Calculated properties

| compound | case | theory | remark | harmonic frequency [1/cm] |
|---|---|---|---|---|
| OH-terminated α-cristobalite SiO2(101) with 4.9 single Si-OH groups per nm² | band of the bend of OH bonded to Si (mixed with the Si-O stretch of OH bonded to Si; one mode per cell) at the reacting site after the step O-MoCl4* + N2H4 → O-MoCl3(NHNH2)* + HCl (earlier: MoCl5 binds at O-H and loses Cl as HCl), cell area 1.6 nm² | rev-vdW-DF2 | such values missed their lab check in r2SCAN+rVV10; the product may have lower forms | 880 |